First-principles data

Formula & Symmetry & System & Method & Remark & Result \\
\hline
Cd$_{2}$Ni$_{3}$Si & #166 & - & r2SCAN+rVV10 & - & DOS within ~0.2 eV of E$_{F}$ 0.382 states/eV per atom \\
black phosphorus (P) & - & - & r2SCAN+rVV10 & - & DOS within ~0.2 eV of E$_{F}$ 0.013 states/eV per atom \\
TiAu$_{2}$ & #139 & biaxially strained by -1.2% in the (100) plane & mBEEF & - & DOS within ~0.2 eV of E$_{F}$ 0.462 states/eV per atom; average band velocity magnitude at E$_{F}$ 3.010 10⁵ m/s; near-E$_{F}$ spin polarization 45.98 %; highest spin moment of any atom 0.419 Bohr magnetons \\
Ti$_{3}$S$_{2}$Te$_{4}$ & #156 & - & r2SCAN & doubtful: the average over energy may be far from the value at the Fermi level itself, and can even change the other way & DOS within ~0.2 eV of E$_{F}$ 0.396 states/eV per atom \\
LaTi2Ni & P4/mmm & on the lattice of LaSc2Ni & optB86b-vdW & - & DOS within ~0.2 eV of E$_{F}$ 2.111 states/eV per atom; average band velocity magnitude at E$_{F}$ 1.683 10⁵ m/s \\
Au$_{3}$Cu & #139 & biaxially strained by +1.2% in the (100) plane & LDA & - & DOS within ~0.2 eV of E$_{F}$ 0.276 states/eV per atom; average band velocity magnitude at E$_{F}$ 11.13 10⁵ m/s \\
Mo$_{2}$VC$_{2}$ & #166 & same cell size and shape as Ta$_{2}$VC$_{2}$ & HSE06 & - & DOS within ~0.2 eV of E$_{F}$ 0.524 states/eV per atom \\
ZrNbCN & #11 & - & r2SCAN+D3(BJ)-ATM & - & DOS within ~0.2 eV of E$_{F}$ 0.318 states/eV per atom \\
Ca$_{2}$Ge$_{3}$ & #12 & - & LDA & - & DOS within ~0.2 eV of E$_{F}$ 0.531 states/eV per atom \\
MgLuPdAg & #216 & - & r2SCAN+D3(BJ) & - & DOS within ~0.2 eV of E$_{F}$ 0.554 states/eV per atom; average band velocity magnitude at E$_{F}$ 7.126 10⁵ m/s \\
ZrCo3Al2 & P4/mmm & - & HSE06 & - & DOS within ~0.2 eV of E$_{F}$ 0.345 states/eV per atom \\
Cr$_{4}$Ru & #87 & biaxially strained by -1% in the (001) plane & MS-PBEl & - & DOS within ~0.2 eV of E$_{F}$ 1.038 states/eV per atom; ΔE vs. the undeformed cell 3.701 meV per atom; mean biaxial stress (tension positive) -5.630 GPa \\
VRuCu$_{2}$ & #123 & - & HSE06 & - & DOS within ~0.2 eV of E$_{F}$ 0.522 states/eV per atom; average band velocity magnitude at E$_{F}$ 4.269 10⁵ m/s; Voigt–Reuss–Hill shear modulus 66.40 GPa; VRH-averaged elastic modulus E 180.0 GPa; elastic modulus C$_{11}$ 274.9 GPa; elastic modulus C$_{12}$ 247.8 GPa \\
NaO$_{3}$ & #4 & uniaxial strain ε = +0.5% along [001] & r2SCAN+rVV10 & - & DOS within ~0.2 eV of E$_{F}$ 1.116 states/eV per atom; ΔE vs. the undeformed cell -0.020 meV per atom; stress along the uniaxial loading direction (positive for tension) -0.021 GPa \\
TaTiSn2C4 & P3m1 & - & optB86b-vdW & - & DOS within ~0.2 eV of E$_{F}$ 0.221 states/eV per atom \\
Ag2InBO4 & I-4 & - & PBEsol & - & DOS within ~0.2 eV of E$_{F}$ 0.263 states/eV per atom \\